DFT results

According to PBEsol ΔSCF on HSE06 geometries, an O atom (bonded to 1 H at 0.98 Å, 1 Al at 1.84 Å and 1 Ga at 1.88 Å; bonded to the added H; 0.2 Å into the amorphous InGa3Zn2O8 from the interface) at an O vacancy with added 2 H (charge +4; 0.7 Å into the amorphous InGa3Zn2O8 from the interface) in a stack of amorphous Al2O3 on amorphous InGa3Zn2O8 (remark: atoms' shifts narrowly missed their lab check; one small model of the interface; includes a wider rearrangement of the stack; the passivant doesn't stay bonded at the defect) has an O 1s BE shift vs. the same atom without the defect of 2.47 eV, an initial-state component of the O 1s CLS vs. the same atom in the defect-free cell of 1.89 eV and a screening part of the defect-induced O 1s core-level shift (same atom, with vs. without the defect) of 0.58 eV.
According to r2SCAN ΔSCF, an O atom (of a hydroxyl; neighbours Ga at 1.96 Å (which has 4 O), Zn at 2.04 Å (5 O), In at 2.52 Å (6 O); H at 0.984 Å; 0.98 Å from the defect) at interstitial H (charge +1; as a hydroxyl; nearest metals Ga at 2.4 Å, Zn at 2.5 Å, In at 2.9 Å, Zn at 2.9 Å and Zn at 3.0 Å) in low-density non-crystalline InGaZnO4 (mass density 5.24 g/cm³) (remark: a learned potential made the glass; includes a lasting rearrangement of the glass; without the cell's charged background, about 0.2 eV higher per unit of positive charge) has a XPS chemical shift ΔE_b of the O 1s level relative to its mean in the defect-free film of 1.78 eV.
At the r2SCAN ΔSCF level, an O atom (of a hydroxyl; neighbours Ga at 1.94 Å (which has 5 O), In at 2.18 Å (6 O), In at 2.54 Å (6 O); H at 1.022 Å; 1.02 Å from the defect) at interstitial H (charge +1; as a hydroxyl; nearest metals Ga at 2.4 Å, Ga at 2.5 Å, In at 2.5 Å, In at 2.6 Å and Ga at 3.1 Å) in a-InGaO (In:Ga = 1:1) (remark: a learned potential made the glass; without the cell's charged background, about 0.2 eV higher per unit of positive charge) shows a XPS chemical shift ΔE_b of the O 1s level relative to its mean in the defect-free film of 1.17 eV.
At the PBEsol ΔSCF on r2SCAN geometries level, N on O's site next to a vacancy of O in beta-Ga2O3 (C2/m) (charge +1, on the Ga site with 4 O at 1.84 to 1.87 Å, the O site with 4 Ga at 1.87 to 2.08 Å and the O site with 4 Ga at 1.87 to 2.08 Å, atom: O with 4 Ga at 1.89 to 2.06 Å, 2.1 Å from the defect) (remark: such values missed their lab check) shows a ΔE_B(O 1s) relative to the same site in the perfect lattice of 0.86 eV and an O 1s binding energy minus its site-averaged value in the defect-free lattice of 0.64 eV.
According to r2SCAN ΔSCF, an O atom (neighbours Ga at 1.81 Å (which has 4 O), Zn at 1.93 Å (4 O), In at 2.08 Å (5 O); 2.86 Å from the defect) at an O vacancy holding one H (charge +1; as H on metal; the missing O was bonded to 2 In, 1 Ga and 1 Zn; nearest metals Ga at 2.0 Å, In at 2.3 Å, In at 2.5 Å, Zn at 2.5 Å and In at 3.4 Å) in amorphous In-Ga-Zn oxide (In:Ga:Zn = 5:1:3) (remark: not checked against measurements; a learned potential made the glass; without the cell's charged background, about 0.2 eV higher per unit of positive charge) has a XPS chemical shift ΔE_b of the O 1s level relative to its mean in the defect-free film of 0.50 eV.
At the PBEsol ΔSCF on HSE06 geometries level, an O atom (bonded to 2 Si at 1.64 to 1.65 Å with an angle of 141°; 0.4 Å into the Si from the interface) in a stack of SiO2/Si(001) (model 3) (remark: atoms' shifts narrowly missed their lab check; one small model of the interface; includes this model's interface dipole) shows an E_B − ⟨E_B⟩ for O 1s (average taken inside the amorphous SiO2) of -1.35 eV, an initial-state O 1s core-level shift with respect to the average line position inside the a-SiO2 of 0.02 eV and a screening contribution to the O 1s binding energy shift relative to the average in the amorphous SiO2 interior of -1.37 eV.
According to r2SCAN ΔSCF on HSE06 geometries, an O atom (bonded to 4 Zn at 1.94 to 2.03 Å; 1.8 Å into the amorphous InGaZn4O7 from the interface) in a stack of amorphous Al2O3/amorphous InGaZn4O7 heterostructure (remark: atoms' shifts narrowly missed their lab check; one small model of the interface) has an E_B − ⟨E_B⟩ for O 1s (average taken inside the amorphous InGaZn4O7) of 1.01 eV.
According to HSE06 ΔSCF, an O atom (bonded to 1 Al at 1.77 Å and 2 Hf at 2.05 to 2.57 Å; 1.6 Å from the defect's centre; 0.5 Å into the amorphous HfO2 from the interface) at an O vacancy (charge +2; 1.0 Å into the amorphous Al2O3 from the interface) in a stack of amorphous HfO2/amorphous Al2O3 heterostructure (remark: atoms' shifts narrowly missed their lab check; one small model of the interface; includes a wider rearrangement of the stack) has an O 1s BE shift vs. the same atom without the defect of 0.71 eV.
According to r2SCAN ΔSCF on HSE06 geometries, an O atom (bonded to 1 H at 0.96 Å, 1 Zn at 2.14 Å and 2 Hf at 2.15 to 2.76 Å; bonded to the added H; 1.0 Å into the amorphous HfO2 from the interface) at interstitial H (charge +1; 0.2 Å into the amorphous HfO2 from the interface) in a stack of amorphous HfO2/amorphous In3GaZn2O8 heterostructure (remark: atoms' shifts narrowly missed their lab check; one small model of the interface; includes this model's interface dipole) has a core-level shift (CLS) of O 1s from its mean binding energy inside the pristine (defect-free) amorphous In3GaZn2O8 of 1.77 eV.
According to r2SCAN ΔSCF on r2SCAN+rVV10 geometries, an O atom (in C3H9O3Si; bonded to C and Si; accepting an H bond from O; one of 3 alike) of the adsorbed product of the step O-H* + SiPh(OMe)3 → O-Si(OMe)3* + C6H6 on α-cristobalite SiO2(101) slab with single (Q3) silanols at a coverage of 4.9 nm⁻² (coverage = 0.61/nm2) (remark: not checked against measurements; the product may have lower forms) has a core-level O 1s binding-energy shift (relative to O bonded to C and Si in gaseous SiPh(OMe)3) of 0.70 eV, an initial-state part of the O 1s shift (relative to O bonded to C and Si in gaseous SiPh(OMe)3) of 1.27 eV and a final-state (screening) part of the O 1s shift (relative to O bonded to C and Si in gaseous SiPh(OMe)3) of -0.57 eV.
According to r2SCAN ΔSCF on HSE06 geometries, an O atom (bonded to 1 H at 0.96 Å, 1 Si at 1.83 Å and 1 Hf at 2.19 Å; bonded to the added H; 0.7 Å into the amorphous SiO2 from the interface) at interstitial H (charge +1; 1.5 Å into the amorphous SiO2 from the interface) in a stack of monoclinic HfO2(001) slab supported on non-crystalline SiO2 (remark: atoms' shifts narrowly missed their lab check; one small model of the interface) has an O 1s BE shift vs. the same atom without the defect of 2.48 eV.
At the HSE06 ΔSCF on r2SCAN geometries level, an O atom (neighbours Zn at 1.90 Å (which has 4 O), Zn at 1.91 Å (3 O), Zn at 1.93 Å (4 O); 2.94 Å from the defect) at an O vacancy holding two H (charge 0; as two H on metals; the missing O was bonded to 1 Ga and 3 Zn; nearest metals Zn at 1.6 Å, Ga at 1.9 Å, Zn at 1.9 Å, Zn at 3.0 Å and Zn at 3.2 Å) in amorphous Ga-Zn oxide (Ga:Zn = 1:2) (remark: not checked against measurements; a learned potential made the glass) shows a XPS chemical shift ΔE_b of the O 1s level relative to its mean in the defect-free film of -1.24 eV.